DFT results

| formula | symmetry | system | theory | remark | result |
|---|---|---|---|---|---|
| LiCu₂Al | No. 225 | - | r2SCAN meta-GGA | - | total magnetic moment per atom 0.00 μ_B/atom |
| zinc-blende ruthenium carbide | - | - | DFT (PBEsol) | - | bulk elastic modulus 283 GPa |
| Rb₂ErGaF₆ | No. 225 | gap: G0W0 | G0W0@r2SCAN | 4f levels left out | calculated minimum direct G0W0 band gap without excitonic effects 7.12 eV |
| Ca₄Ta₃NbN₈ | No. 10 | - | r2SCAN meta-GGA | - | D_calc 7.82 g cm⁻³; ΔE vs. competing phases 23 meV per atom; cohesive energy 6.23 eV atom⁻¹; density of states at the Fermi level 0.29 per eV per atom |